Mn2Ni3Ge (space group P63/mmc, #194) / r²SCAN+rVV10 / crystal density 8.06 g/cm^3 / E_compound − E_competing phases -13 meV atom⁻¹ / E_coh 4.61 eV/atom / electronic DOS g(EF) 0.51 per eV per atom
K2PtC2 (space group P-3m1) / r²SCAN+rVV10 / crystal density 4.25 g/cm^3 / E_compound − E_competing phases -35 meV atom⁻¹ / E_coh 4.82 eV/atom
tungsten trioxide (space group P6mm, #183) / DFT-r2SCAN / crystal density 6.74 g/cm^3 / E_compound − E_competing phases 13 meV atom⁻¹ / E_coh 6.42 eV/atom [measured: WO3 (P21/c): cohesive energy = 2439.8 kJ/mol (standard enthalpy of atomisation at 298 K); WO3 (monoclinic, P21/c): density = 7.2 g/cm³]
CrVF4 (space group C2/m, #12) / r²SCAN+rVV10 / crystal density 3.97 g/cm^3 / E_compound − E_competing phases 49 meV atom⁻¹ / E_coh 4.91 eV/atom
Cs2NiPdF6 (space group P-3m1, #164) / r²SCAN+U / crystal density 5.37 g/cm^3 / E_compound − E_competing phases 22 meV atom⁻¹
CuNi3O6 (space group R3) / DFT-r2SCAN / crystal density 6.18 g/cm^3 / E_compound − E_competing phases 15 meV atom⁻¹ / E_coh 4.45 eV/atom / electronic DOS g(EF) 0.22 per eV per atom
Cs2LiBr3 (space group I-4m2, #119) / r²SCAN+rVV10 / crystal density 4.19 g/cm^3 / E_compound − E_competing phases 15 meV atom⁻¹ / E_coh 3.21 eV/atom
MnPt(CN)2 (space group C2/m, #12) / DFT-r2SCAN / crystal density 6.83 g/cm^3 / E_compound − E_competing phases 296 meV atom⁻¹ / E_coh 5.58 eV/atom / electronic DOS g(EF) 0.09 per eV per atom